WC run on Al5Sb2P2As [No. 5] (remark: doubtful: it includes the strain energy of another functional's geometry) finished: energy of mixing from Al5P4As and Al5Sb4As in the I-4 structure = 23.61 meV/atom